{"compound": "amorphous SiO2/monolayer MoS2 stack", "system": "O atom (bonded to 1 Si at 1.54 Å; 0.0 Å from the defect's centre; 0.7 Å into the amorphous SiO2 from the interface) at an O dangling bond (backed by one Si) (charge -1; 0.7 Å into the amorphous SiO2 from the interface) in a stack", "method": "PBEsol ΔSCF on HSE06+D3(BJ) geometries", "remark": "atoms' shifts narrowly missed their lab check; one small model of the interface", "core-level O 1s binding-energy shift (relative to the mean line inside the amorphous SiO2 without the defect) [eV]": -4.93, "initial-state part of the O 1s shift (relative to the mean line inside the amorphous SiO2 without the defect) [eV]": -3.57, "final-state (screening) part of the O 1s shift (relative to the mean line inside the amorphous SiO2 without the defect) [eV]": -1.36}